DFT results

HgTe [P3221], +2.4% shear strain between [11-20] and [0001]; r2SCAN meta-GGA; lowest q = 0 optical phonon frequency ν_opt (minus sign if imaginary): 20.64 cm-1
indium(III) chloride [R-3, #148], at 3 GPa; MACE-MPA-0+D3(BJ) (machine-learned potential); lowest q = 0 optical phonon frequency ν_opt (minus sign if imaginary): 68.87 cm-1
Rh3AgGa2 [P2/m]; DFT (PBEsol) (remark: doubtful: it relaxed to a cell whose proportions differ from the given one's by over 8%); lowest q = 0 optical phonon frequency ν_opt (minus sign if imaginary): 43.24 cm-1
PdCuSc2 [Fm-3m, #225]; r2SCAN meta-GGA; lowest q = 0 optical phonon frequency ν_opt (minus sign if imaginary): 77.77 cm-1; electron-phonon coupling constant λ: 0.431; electron MFP at 300 K: 5.305 nm
NiReNb10 [I4/mmm, #139]; DFT (PBEsol); lowest q = 0 optical phonon frequency ν_opt (minus sign if imaginary): 71.78 cm-1
WGa2 [R-3m]; DFT (PBEsol); lowest q = 0 optical phonon frequency ν_opt (minus sign if imaginary): 99.54 cm-1
Mg4SSeTe2 [Cm, #8]; HSEsol; lowest q = 0 optical phonon frequency ν_opt (minus sign if imaginary): 48.34 cm-1
SrOBr [C2/m], at 6 GPa; HSE06+D3; lowest q = 0 optical phonon frequency ν_opt (minus sign if imaginary): 88.61 cm-1
Ga5N4As [I-4m2, #119]; DFT (PBEsol); lowest q = 0 optical phonon frequency ν_opt (minus sign if imaginary): 69.46 cm-1
ZnCd3Se4 [P3m1, #156]; DFT (PBEsol); lowest q = 0 optical phonon frequency ν_opt (minus sign if imaginary): 28.28 cm-1; κ_l,avg (300 K): 4.556 W/(m K); in-plane (⊥ c) lattice thermal conductivity at 300 K: 4.595 W/(m K); phonon thermal conductivity along the c-axis at 300 K: 4.476 W/(m K); isotropic average of the lattice thermal conductivity tensor at 300 K in the absence of isotopic disorder: 4.644 W/(m K)
Be2RbF5 [C2, #5]; r²SCAN+D4; lowest q = 0 optical phonon frequency ν_opt (minus sign if imaginary): 60.50 cm-1; ε_∞ (isotropic average): 1.854; n_avg (long-wavelength limit, mean over directions): 1.362; vs observed: Be2RbF5 (phase not stated): refractive index 1.332 (mean index)
SrCu4P2 [R-3m], on the lattice of BaCu4P2; r2SCAN meta-GGA; lowest q = 0 optical phonon frequency ν_opt (minus sign if imaginary): 46.61 cm-1
Al4PAsSb2 [P-4m2, #115]; r2SCAN meta-GGA; lowest q = 0 optical phonon frequency ν_opt (minus sign if imaginary): 65.62 cm-1
WMoSn [I4/mmm]; DFT (PBEsol); lowest q = 0 optical phonon frequency ν_opt (minus sign if imaginary): 62.91 cm-1
WTa4 [R-3m, #166]; PET-OMat-S (machine-learned potential); lowest q = 0 optical phonon frequency ν_opt (minus sign if imaginary): 114.8 cm-1
black phosphorus, -1.5% uniaxial strain along [100]; r²SCAN+D3(BJ); lowest q = 0 optical phonon frequency ν_opt (minus sign if imaginary): 135.8 cm-1
Bi2CeLi3 [P-3m1, #164], +1.5% biaxial strain in the (10-10) plane; PET-OMat-S (machine-learned potential); lowest q = 0 optical phonon frequency ν_opt (minus sign if imaginary): 59.07 cm-1
gray antimony (Sb), +0.5% biaxial strain in the (11-20) plane; SevenNet-l3i5 (machine-learned potential); lowest q = 0 optical phonon frequency ν_opt (minus sign if imaginary): 94.72 cm-1
GaPbTi2Zr2 [I4mm, #107]; DFT (PBEsol); lowest q = 0 optical phonon frequency ν_opt (minus sign if imaginary): 81.79 cm-1
NbTaSSe3 [P3m1, #156]; r²SCAN+D3(BJ); lowest q = 0 optical phonon frequency ν_opt (minus sign if imaginary): 18.94 cm-1
ZnCaGe [P4/nmm, #129]; PET-OMAD-S (machine-learned potential); lowest q = 0 optical phonon frequency ν_opt (minus sign if imaginary): 92.86 cm-1
RuCa4 [Pm-3m, #221]; DFT (PBEsol); lowest q = 0 optical phonon frequency ν_opt (minus sign if imaginary): 38.27 cm-1
LuO3 [Cmcm], +2% biaxial strain in the (001) plane; DFT (PBEsol); lowest q = 0 optical phonon frequency ν_opt (minus sign if imaginary): -206.9 cm-1
SrIrZn2 [R3m], -3% biaxial strain in the (0001) plane; SevenNet-l3i5 (machine-learned potential); lowest q = 0 optical phonon frequency ν_opt (minus sign if imaginary): 69.70 cm-1